Simulation summary

Within HSE06, the Hf vacancy (VHf) in SnHfS3 in Pnma (remark: further charges may be stable) is found to have a (0/2-) transition level above the valence band of 0.62 eV, a (0/2-) transition level below the conduction band of 1.05 eV, a (2-/4-) transition level above the valence band of 1.10 eV and a (2-/4-) transition level below the conduction band of 0.57 eV. A (101)-oriented surface of rutile vanadium dioxide (top layer O, then V) was studied in r2SCAN, where its outward relaxation of surface O atoms relative to the slab center equals 0.04 Å. C on As's site in K3Ag3As2 in R-3m (in the growth that favours it most) was studied in r2SCAN+rVV10 with HSE06 band edges, where its formation energy ΔE_f with the Fermi level at the center of the bandgap equals 4.01 eV. A (111)-oriented surface of L12 Pt3Y in Pm-3m (top layer Pt3Y, then Pt3Y) was studied in r2SCAN, where its surface energy per unit area equals 1.71 J/m2.